Calculated properties

r2SCAN+rVV10 predicts that amorphous P14Se86 (remark: a learned potential made the glass) has a mean Born effective charge of phosphorus of 1.71 e and a mean Born effective charge of selenium of -0.28 e.

r2SCAN+rVV10 gives melt-quenched amorphous Si0.58Y0.37Al0.05O0.82N0.65 (remark: a learned potential made the glass) a mean Born effective charge of aluminum of 2.72 e, a mean Born effective charge of nitrogen of -2.47 e, a mean Born effective charge of oxygen of -2.12 e, a mean Born effective charge of silicon of 3.16 e and a mean Born effective charge of yttrium of 3.71 e.